Simulation summary

According to PBEsol, HfTiO4 in Pc has a V/N of 11 Å³/atom. According to PBEsol, rocksalt indium mononitride has a cell parameter a of 4.650 Å. According to HSE06@PBE, an isolated sheet of Mo2S3Se in C2/m (thickness of 3 layers) has a calculated minimum direct energy gap of 1.965 eV. At the PBEsol level, Al2GaInO6 in R3 shows an E_f of -2.4 eV/atom. According to PBE+D3(BJ), neutral interstitial Sn (Sn_i) in SnTaSe4 in P-3m1 (24-atom host supercell) has a N(E) within ~0.4 eV of EF of 0.330 states/eV per atom. According to r2SCAN, the (100) surface of Cu4Al3 in C2/m (8.4 Å film) has a work function Φ of 4.4 eV. At the PBE level, a neutral H interstitial defect (H_i) in delta′-niobium(III) nitride in P6_3/mmc (36-atom host supercell) shows a N(E) within ~0.4 eV of EF of 0.182 states/eV per atom. In experiments on Mg2GeO4 (spinel, Fd-3m), the shear modulus is 110 GPa (single crystal, 298 K). At the PBEsol level, magnesium orthogermanate in I-42d shows a Hill-averaged shear modulus GH of 34.82 GPa, an E_VRH of 90.09 GPa, a C11 of 95.66 GPa, a C12 of 72.21 GPa, a C13 of 52.20 GPa and a C33 of 110.2 GPa. According to LDA, Nb2VSnO8 in Imm2 has a net magnetic moment μ of 0.2 μ_B/atom. At the optB88-vdW level, HfSSe in P2/m shows an electron band mass of 0.43 m_0. At the PBEsol level, Zn3SO2 (110) in Cmc2_1 (15.3 Å thick layer) shows an E_surf of 0.7 J/m². According to PBE, the (11-20) surface of Li2Zn in R3m (8.5 Å film) has an E_surf of 0.5 J/m². According to r2SCAN, Ba2SrCaTi4O12 in I4/mmm (remark: doubtful: it includes the strain energy of another functional's geometry) has a formation energy referenced to the P4/mmm phases of BaSrTi2O6 and BaCaTi2O6 of 0.391 meV/atom. According to r2SCAN, Li2HOI (001) in Pnma (9.9 Å thick layer) has a calculated minimum direct energy gap of 4.371 eV. When Sb2S3 (Pnma) is measured, the formation enthalpy is -151.4 kJ/mol (stibnite, 298.15 K). According to r²SCAN+rVV10, diantimony trisulfide in Pnma (remark: doubtful: it includes the strain energy of another functional's geometry) has an E_f of -0.4 eV/atom. At the r2SCAN level, InAg3 (10-10) in P-3m1 (5.2 Å thick layer) (remark: doubtful) shows a work function Φ of 4.3 eV. According to PBE, C on the N site (C_N) (site 2 of 2) in AgNaN2O4 in Cm (dopant: C, 12.5%) has a cell parameter a of 8.254 Å, a length of lattice vector b of 3.693 Å, a cell parameter along the c axis of 8.178 Å, a ⟨d⟩ from the doped site to its 2 NNs of 1.243 Å and a change in average atomic volume of 1.724 %. According to r²SCAN+SOC, PtCs2ClF5 in I4mm (remark: doubtful) has a direction-averaged hole mass mh (harmonic mean) of 5.137 m_0. At the HSE03 level, the (11-20) surface of Al3PAs2 in P3m1 (9.9 Å film) shows an ionization potential (IP) of 5.8 eV. According to PBE, Mo substituting for Hf (site 5 of 5) in Hf7TiC4N4 in Pmm2 (1 in 14) has a N(E) within ~0.4 eV of EF of 0.258 states/eV per atom. According to MACE-MPA-0 (machine-learned potential), Cu substituting for Mg in MgF2 in Imma (1 in 8) has a substitutional energy of 6.3 eV. According to revTPSS, RuReB4 in P-6m2 has a N(E) within ~0.4 eV of EF of 0.200 states/eV per atom. At the PBEsol level, Al2InScO6 in P-3m1 shows a calculated minimum direct energy gap of 3.094 eV. At the LDA level, Al3In2As5 (11-20) in R3m (6.2 Å thick layer) shows a conduction band minimum below the vacuum level of 4.9 eV.